First-principles data

| Crystal | Space group | Case | Theory | Remark | Average electron effective mass [m0] |
|---|---|---|---|---|---|
| SrPbHf$_2$O$_6$ | I$\bar{4}$2m | - | DFT (PBE) | doubtful | 0.44 |
| Mo$_4$SSe$_7$ | Pm | (001) in-plane biaxial strain of +1.5% | r²SCAN+D3(BJ) | - | 0.67 |